When the (100) surface of Ca3PdCu (P21/m) is calculated with r2SCAN, the γ_surf is 0.65 J m⁻².
When ordered Cd0.8Zn0.2S(11-20) surface (#160) is calculated with r2SCAN, the γ_surf is 0.43 J m⁻².
When Pd13S2(211) surface (#2) is calculated with RPBE (remark: perhaps lowered by a distortion), the γ_surf is 0.77 J m⁻².
We ran r2SCAN on BiInTe(101) surface (#62) and found that its γ_surf is 0.38 J m⁻².